Simulation summary

r2SCAN run on wurtzite cadmium(II) sulfide finished: E_f = -0.8 eV atom⁻¹ [expt.: formation enthalpy -161.9 kJ/mol (single crystal, 298 K)]
MACE-MPA-0+D3(BJ) (machine-learned potential) run on ordered WS1.5Se0.5 in Pmc2_1 finished: E_f = -0.9 eV atom⁻¹
PBE run on h-MgO in P63/mmc finished: E_f = -2.7 eV atom⁻¹ [expt.: MgO (phase not stated): formation enthalpy -601.7 kJ/mol (298 K, macrocrystalline)]
PET-MAD-S 1.6 (machine-learned potential) run on RbTlF4 in P4/mbm finished: E_f = -2.4 eV atom⁻¹
PBEsol run on Pt3Cd3In2 in Pmm2 finished: E_f = -0.2 eV atom⁻¹
PBE run on Cr4CAsP in P-62m finished: E_f = -0.2 eV atom⁻¹
PBE run on CuInHfTiO6 in R3 finished: E_f = -2.3 eV atom⁻¹
PET-OMAD-S (machine-learned potential) run on Zn4SSe2Te in Cm finished: E_f = -0.6 eV atom⁻¹
revPBE run on CaRuO3 (calcium ruthenium trioxide) in Imma (remark: doubtful: it includes the strain energy of another functional's geometry) finished: E_f = -1.6 eV atom⁻¹
rev-vdW-DF2 run on Sn4C3Ge in P3m1 finished: E_f = 0.8 eV atom⁻¹
PBE run on TaRu2Co in P4/mmm finished: E_f = -0.2 eV atom⁻¹
vdW-DF-C09 run on NiAsTe in Immm finished: E_f = 0.1 eV atom⁻¹
rev-vdW-DF2 run on NbMoSe2S2 in P-6m2 (remark: doubtful: it includes the strain energy of another functional's geometry) finished: E_f = -0.9 eV atom⁻¹
PBE+U run on BaFe2GeO6 in Cc finished: E_f = -2.2 eV atom⁻¹
PBEsol run on CaFe2O4 (monocalcium ferrite) in I4_1/amd finished: E_f = -1.7 eV atom⁻¹ [expt.: CaFe2O4 (Pnma): formation enthalpy -363.37 kcal/mol (298 K)]
revTPSS run on HfWO5 in Pm (remark: doubtful: it includes the strain energy of another functional's geometry) finished: E_f = -2.5 eV atom⁻¹